{"compound": "CsAgAu2Se2", "space_group": "C2/m", "system": "+1.6% biaxial (001) strain at constant perpendicular cell length", "method": "HSE06", "calculated band gap [eV]": 2.70}
{"compound": "RbKSc2P2O", "space_group": "I4mm", "method": "r²SCAN", "energy of formation [eV/atom]": -1.70}
{"compound": "Na2CrO4", "space_group": "R-3", "system": "-1% biaxial strain in the (0001) plane", "method": "HSE06", "calculated band gap [eV]": 4.40}
{"compound": "SnPtS3Te", "space_group": "P3m1", "method": "HSE06", "density of states within about 0.2 eV of the Fermi level [states/eV per atom]": 0.159}
{"compound": "CrMnIrNi", "space_group": "Pmmm", "method": "HSE06", "remark": "not the ground state; doubtful", "calculated band gap [eV]": 0.00}
{"compound": "MgZnCo4S8", "space_group": "F-43m", "system": "biaxially strained by -3% in the (111) plane", "method": "r²SCAN", "volume [Å³/atom]": 15.5}
{"compound": "cobalt monogermanide", "space_group": "P63/mmc", "system": "P63/mmc before relaxation", "method": "PET-OMat-S (machine-learned potential)", "volume [Å³/atom]": 13.8}
{"compound": "Ti2Se3Te", "space_group": "P-6m2", "method": "HSE06+D3(BJ)", "density of states within about 0.4 eV of the Fermi level [states/eV per atom]": 0.286}
{"compound": "PtPd7", "space_group": "Cmmm", "method": "r²SCAN", "longest distance from Pd to its first shell of neighbours [Å]": 2.773}
{"compound": "silver(I) tricyanomethanide", "space_group": "Ima2", "system": "+1.6% biaxial (010) strain at constant perpendicular cell length", "method": "PBEsol+D3(BJ)", "calculated band gap [eV]": 3.45}
{"compound": "C2H8N4O3", "space_group": "P21/c", "system": "pressurized to 2 GPa", "method": "DSH", "calculated band gap [eV]": 9.27}
{"compound": "Fe5Ga", "space_group": "P4/mmm", "system": "same cell size and shape as Fe5Si", "method": "LDA", "calculated band gap [eV]": 0.00}
{"compound": "Mg2Pt3Si", "space_group": "R-3m", "method": "rev-vdW-DF2", "remark": "doubtful: it includes the strain energy of another functional's geometry", "energy of formation [eV/atom]": -0.80}
{"compound": "Y3PSb2", "space_group": "P-3m1", "system": "+1.5% biaxial (0001) strain at constant perpendicular cell length", "method": "HSE06", "density of states within about 0.2 eV of the Fermi level [states/eV per atom]": 0.099, "energy relative to the unstrained cell [meV/atom]": 5.667, "mean in-plane stress, positive in tension [GPa]": 2.213}
{"compound": "ScHf2Cr9", "space_group": "R-3m", "method": "MACE-MPA-0 (machine-learned potential)", "bulk modulus [GPa]": 196}
{"compound": "HfNi4Hg", "space_group": "F-43m", "method": "GGA-PBEsol", "volume [Å³/atom]": 13.0}